1. [Ni(C10H12N2O8)(OH)]3- (solvent: water), octahedral, triplet, ligand bound by 2 amine N and 3 carboxyl O; ligand, in any protonation state: ethylenediaminetetraacetate: B3LYP-D4/C-PCM with no outer waters highest harmonic vibrational frequency 3814 cm⁻¹
2. monoclinic HfO2 in P2_1/c, no. 14, defect pair of Mg substituting for Hf and Zr substituting for Hf, charge state 0: DFT (r2SCAN) (remark: such values missed their lab check) initial-state ΔEB(O 1s), defective minus perfect crystal, for a single atom 3.1 Å from the defect centre (lower signed value of 2 site types there) -0.39 eV, initial-state O 1s core-level shift (CLS, binding-energy scale) from pristine bulk for one atom in the shell 3.1 Å from the defect center, higher in value of the shell's 2 site classes 0.15 eV, O 1s XPS binding energy shift from the pristine host (initial-state approximation, one atom 3.4 Å away from the defect center) -0.47 eV, O 1s XPS binding energy shift from the pristine host (initial-state approximation, one atom 3.5 Å away from the defect center) -0.07 eV, O 1s XPS binding energy shift from the pristine host (initial-state approximation, one atom 3.7 Å away from the defect center) 0.22 eV, initial-state ΔEB(O 1s), defective minus perfect crystal, for a single atom 3.8 Å from the defect centre (lower signed value of 2 site types there) -0.19 eV
3. a regular Si-Si bond near the interface of SiO2 on relaxed Si0.5Ge0.5(001), 0.7 Å into the Si0.5Ge0.5 from interface 2, total charge 0, reaction: Si-Si + H2O → Si-OH + H-Si: HISS + transition-state theory with a kT/h prefactor (remark: one path at one site in one model; not checked against measurements) log10(k_forward [s⁻¹]), ZPE included, at 125 °C -11.2, log10(k_forward [s⁻¹]), ZPE included, at 400 °C -1.1, log10 of the ZPE-corrected reverse rate constant in s⁻¹ at 125 °C -9.2, log10 of the ZPE-corrected reverse rate constant in s⁻¹ at 400 °C 0.1
4. hexagonal La2O3, Sc substituting for La, charge -1, spin 1/2, about Cs symmetry, nucleus: La with 7 O at 2.32 to 2.75 Å, 3.98 Å from the atom with the most spin, mean of 2 alike: DD-PBE0 on HSE06 geometries (remark: the cell is far too small for this state) site spin magnetisation (Voronoi-cell integration) 0.005 electrons
5. regular Hf–O bond near the HfO2/Ge(001) interface, 1.8 Å into the amorphous HfO2 from interface 1, the upper (001) face of Ge against HfO2, total charge 0, reaction: among the atoms of Hf-O + H2O, a step that breaks Ge-Ge, O-Hf, O-Hf, Hf-O and O-H and forms Ge-O, Hf-O, Hf-O and O-H: HISS (remark: one path at one site in one model; a more direct path may be much lower; an end point may not be fully relaxed; not checked against measurements) reverse barrier 2.41 eV
6. non-crystalline In-Zn oxide of metal composition In:Zn = 1:3, In atom (bonded to 5 O; 3.70 Å from the defect) at an O vacancy with one H 3.5 Å away (charge -1; as H on metal; the missing O was bonded to 1 In and 3 Zn; the metals nearest to the vacant site are Zn at 1.5 Å, Zn at 2.0 Å, Zn at 2.1 Å, In at 2.1 Å and In at 3.5 Å): HSE06 on r2SCAN geometries (remark: such values missed their lab check, which had only other elements; a learned potential made the glass; it may ionize in a larger cell; metals trap two of the electrons, and in HSE06 such forms are almost never as stable as charge +1) ¹¹⁵In quadrupolar coupling constant C_Q -173 MHz
7. HfZrO4 in Pc, La on Zr's site next to interstitial H, polar orthorhombic phase, Hf and Zr in alternate (001) planes, charge 0, C1 symmetry, local vibrational mode: the highest of 2, mainly a stretch of O-H: DFT (r2SCAN) H→D isotope shift of the defect's harmonic vibrational frequency -979.8 cm⁻¹, H/D wavenumber ratio in the harmonic approximation on deuteration of the defect 1.376, Δω_harm (¹⁶O → ¹⁸O at an O site 0.97 Å from the defect H) -11.0 cm⁻¹
8. Si0.5Ge0.5(100)-(2×1), with one H on each dimer atom, etch step (*Ge)(*Si)(*SiH)GeH + H2O(g) → (*Ge)(*Si)GeH(OH) + *SiH2 (H2O breaking the Ge-Si dimer bond), at the Ge that starts bonded to H at 1.54, Si at 2.40, Si at 2.46 and Ge at 2.44 Å, whose 2.46 Å bond breaks, 1.22 nm² cell: r2SCAN+rVV10 (remark: its k-points omit Γ, so the gap may be too wide; one random arrangement of the alloy) vacuum-aligned HOMO level of the starting slab -5.06 eV, slab LUMO energy vs. vacuum before the reaction step -3.38 eV
9. cobalt substituting for aluminum at the Σ9 (221)[1-10] symmetric tilt grain boundary in CsCl-type NiAl, A = 0.74 nm² per solute: DFT (r2SCAN) (remark: not checked against measurements; the cut leaves faces that lie above the crystal's plain ones) Rice-Wang ΔW_sep per solute, most favorable free-surface site on either side of the fracture (< 0 embrittling) -0.04 eV, W_sep(segregated) − W_sep(clean), solute at the lowest-energy site on either fracture surface -0.01 J/m^2, surface segregation energy from a substitutional site in bulk NiAl, solute at its most stable site on either fracture surface (negative if bound) -0.25 eV
10. InAs (space group F-43m) doped with 5.6×10²⁰ cm⁻³ Pb occupying 3.12% of the In sublattice, periodically repeated neutral impurity, at the pure host's r2SCAN+rVV10 lattice constants, SOC not included: DFT (r2SCAN) (remark: not checked against measurements; its carriers are neither clearly free nor bound) conduction band velocity renormalization v/v_undoped at the nominal Fermi level for one electron per dopant (corrected for Brillouin-zone folding) 0.94, retained spectral weight (unfolded conduction band, at the level for 1 electron/dopant) 61 %, site-projected CB weight on Pb (at the filling level for 1 electron/dopant) 2.2 %, percentage contribution of the replaced atom to the undoped conduction band, at the level it would fill to if each dopant gave one electron 2.0 %
11. Rh(CO)2 on the Al-precovered (11.9 atoms nm⁻²), Al/Rh-terminated RhAl(110) surface, simulation cell of 1.01 nm² in the surface plane: RPBE//rev-vdW-DF2 (remark: the same calculation in rev-vdW-DF2 missed its lab check on clean surfaces) formation energy relative to Rh(s), CH4(g), H2O(g) and H2(g) 2.27 eV, adsorption energy relative to that on the clean surface (positive = destabilized) -0.56 eV
12. rearranged form of amorphous SiO2 with F, one impact of a neutral 25 eV Kr atom, incident along the normal, on a line that passes 0.56 Å from F 1.4 Å below the top and 0.92 Å from Si 2.3 Å below the top, slab at 0 K: r2SCAN molecular dynamics (remark: the total energy wasn't well conserved; one trajectory, not a mean; a learned potential made the glass) peak recoil kinetic energy of any single O atom in the slab 5.07 eV, peak recoil kinetic energy of any single Si atom in the slab 2.27 eV, peak recoil kinetic energy of any single F atom in the slab 10.08 eV
13. single tin atom on the (0001) face of magnesium: DFT-PBEsol (remark: the same calculation in r2SCAN+rVV10 missed its lab check on barriers) hopping barrier along the easiest diffusion direction 0.058 eV
14. 4H-SiC, defect pair of vanadium substituting for Si and interstitial C, 4H polytype, charge 0, Cs symmetry, local vibrational mode: the highest of 3, mainly a stretch of C-C: HSE06 at r2SCAN's lattice ω_harm 1562 cm⁻¹
15. surface reaction AlH(CH3)2(ads) → Al(CH3)2(ads) + H(ads) on CoAl(110) (Al/Co termination, Al precoverage 14.3 nm⁻²), simulation cell of 0.91 nm² in the surface plane: rev-vdW-DF2 (remark: this method missed its lab check on clean surfaces' barriers; an adsorbed state may be short-lived) reverse activation barrier from the separately adsorbed products 0.04 eV
16. monoclinic ZrO2 in P2_1/c, no. 14, defect pair of Al substituting for Zr and an O monovacancy, charge 0, spin 1/2, on the O site with 3 Zr at a mean 2.09 Å, about C1 symmetry, nucleus: Zr with 7 O at 2.07 to 2.29 Å, 3.4 Å from the atom with the most spin: r2SCAN on HSE06 geometries (remark: not checked against measurements) CQ(⁹¹Zr) -26.3 MHz
17. a single Ni adatom on bare WC(0001), ending in W: rev-vdW-DF2 (remark: the same calculation in r2SCAN+rVV10 missed its lab check on metal adatoms; the program warned about an electronic state) adatom binding energy relative to the free atom (negative = bound) -4.819 eV
18. HfO2 (polar orthorhombic Pca2₁) doped with Sc on 6.25% of the cation sublattice and charge-balanced by vacancies on 1.56% of O sites, Hf30Sc2O63 SQS (one configuration), (001) film strained biaxially by -1%, collective polarization reversal with role reversal of polar and spacer layers: HSE06 on r2SCAN+rVV10 geometries theoretical electronic band gap (at the transition state) 5.67 eV
19. vapor-phase ligand metathesis of RuH2(O)F2 with AlH3 giving RuH3(O)F and AlH2F: ωB97X-D3(BJ) (remark: a species has a lower, rearranged form) entropy of reaction at 298 K and 1 bar 13.7 J/(mol K), ZPE contribution to the enthalpy of reaction 5.5 kJ/mol
20. CH3CHCH2 adsorbed on the Al/Ru termination of RuAl(110): rev-vdW-DF2 (remark: this method missed its lab check) adsorbate binding energy (negative = attractive) -1.37 eV, energy of formation from CH4(g) and H2(g) 1.46 eV
21. sphalerite-type CdTe, Pd in an interstitial position, Δμi = 0 for all elements, relative to the elemental phases: hybrid DFT (HSE06) (remark: a lower state may be missing; a hybrid suits this metal reservoir poorly; not checked against measurements) formation energy for EF in the middle of the band gap 0.37 eV, favoured charge state with the Fermi energy at the middle of the band gap 0.00 e, formation energy at the VBM for charge state +1 0.13 eV, formation energy at the VBM for charge state 0 0.37 eV
22. ferroelectric orthorhombic (Pca2_1) ZrO2 with 1.56% uncompensated oxygen vacancies (per O site), (001)-oriented film under 0% in-plane biaxial strain, Zr32O63 cell, homogeneous polarization reversal in which the polar layers become spacers and the spacers become polar: DFT-PBEsol (remark: the same calculation in r2SCAN+rVV10 missed its lab check; real films switch at far lower fields) ideal coercive field from the steepest point of the switching energy profile, forward 11.1 MV/cm, ideal coercive field from the steepest point of the switching energy profile, backward 9.2 MV/cm
23. Cl-covered CoSi2(111), Si-Co-Si trilayer terminated (12.8 Cl per nm², starting from the bare surface), removal of one surface atom as SiCl4(g), lateral cell area of 1.10 nm²: RPBE//r2SCAN+rVV10 (remark: not checked against measurements; a rebuilt layer, which a real surface needn't reach; an upper bound) lowest-energy removal cost among the sites examined, any ligands taken off the surface -0.67 eV
24. non-crystalline In-Ga oxide of metal composition In:Ga = 1:5, O atom (bonded to 2 In and 1 Ga; to 2 In and 2 Ga without the defect; 1.83 Å from the defect) at an O vacancy (charge +2; the missing O was bonded to 1 In and 2 Ga; nearest metals Ga at 1.9 Å, In at 2.2 Å, Ga at 2.3 Å, Ga at 3.2 Å and Ga at 3.3 Å): LAK on r2SCAN geometries (remark: such values missed their lab check; a learned potential made the glass) ¹⁷O QCC (C_Q) 4.39 MHz
25. Ge(111), with one Br on each top Ge atom, etch step (*Ge)3GeBr + H2O(g) + H2O(g) → (*Ge)3Ge(OH) + HBr(g) + H2O(g) (H2O replacing Br, with a second H2O as the proton's relay), 1.25 nm² cell: transition-state theory on HSE06-D3(BJ)//r2SCAN+rVV10 (remark: r2SCAN+rVV10 missed its lab check on barriers; a higher saddle may lie on the way) common logarithm of the elementary-step rate constant in s⁻¹ at 25 °C, referenced to the adsorbed state -13.9, common logarithm of the elementary-step rate constant in s⁻¹ at 250 °C, referenced to the adsorbed state -4.5, common logarithm of the elementary-step rate constant in s⁻¹ at 600 °C, referenced to the adsorbed state 0.4
26. NH2/NH-terminated β-Si3N4(0001) (6.0 NH2 nm⁻², 6.0 NH nm⁻²), loss peak (mostly the N-H stretch of hydrogen-bonded NH2 bonded to Hf and Si) in the infrared difference spectrum (after less before, reacting groups only, field normal to the surface, 20 cm-1 line width) of the step N-HfCl(NH2)2* + NH3 → N-Hf(NH2)3* + HCl (earlier: HfCl4 binds at N-H and loses Cl as HCl, then NH3 replaces the grafted group's Cl with NH2, releasing HCl (twice)), lateral cell size 1.5 nm²: r2SCAN+rVV10 (remark: such values missed their lab check in r2SCAN+rVV10; the product may have lower forms) harmonic vibrational wavenumber ν̃ 3172 cm⁻¹
27. pristine Rh(111), N atom (in C2H6N; bonded to 2 C, and to 2 Rh of the surface) of the adsorbed product of the step SiMe3(NMe2) → SiMe3* + NMe2*, adsorbed at a surface density of 1.01 × 10¹⁴ per cm²: PBEsol ΔSCF on r2SCAN+rVV10 geometries (remark: not checked against measurements; the product may have lower forms) core-level N 1s binding-energy shift (relative to N bonded to 2 C and Si in gaseous SiMe3(NMe2), after adding the adsorbate-free surface's work function) 0.03 eV
28. the gas-phase abstraction Co(EtCp)2 + CH3 → Co(cyclo[C(CH2CH2)CHCHCHCH])(EtCp) + CH4: ωB97X-D3(BJ) length of the newly formed C–H bond in the second product 1.10 Å, C–H Mayer bond order in the second product (new bond) 1.00, C Hirshfeld charge (product 2) -0.17 e
29. Al3Sc in Pm-3m, no. 221, Cu3Au-type (L1_2) structure, compressive loading along [110], other stress components fully relaxed: RPBE true stress in compression at 12% strain 34.4 GPa, true stress in compression at 14% strain 44.1 GPa, true stress in compression at 16% strain 55.8 GPa
30. ordered In0.5Al0.5P in P-4m2, no. 115, H substituting for P: DFT (r2SCAN) Bader charge on H for defect charge state q = +2 -0.74 e, Bader charge on H for defect charge state q = 0 -0.82 e, Bader charge on H for defect charge state q = -1 -0.85 e, Bader charge on H for defect charge state q = -2 -0.77 e
31. Sn-substituted Pbca Hf0.5Zr0.5O2 (antipolar orthorhombic), Sn/(all cations) = 6.25%, Hf15Zr15Sn2O64 SQS supercell, one configuration, matched to the polar phase's (111) plane at +2% biaxial strain, own lowest-energy orientation: DFT (LDA) (remark: not checked against measurements) energy relative to the polar orthorhombic Pca2_1 film -1.9 meV per formula unit
32. diamond cubic Si, defect pair of a substitutional Sn impurity and a substitutional Te impurity, total spin moment of 1 μB in the +1 charge state and 0 μB in the 0 charge state: HISS (remark: depends on the cell's size; such values missed their lab check) Franck–Condon relaxation energy in charge state +1 after a vertical transition from charge state 0 0.01 eV, electron–phonon coupling strength (Huang–Rhys factor) in charge state +1, from the geometry of charge state 0 0.39, effective phonon energy at charge +1, +1/0 configuration coordinate 33 meV, Franck–Condon relaxation energy in charge state 0 after a vertical transition from charge state +1 0.01 eV, electron–phonon coupling strength (Huang–Rhys factor) in charge state 0, from the geometry of charge state +1 0.37, effective phonon energy at charge 0, +1/0 configuration coordinate 32 meV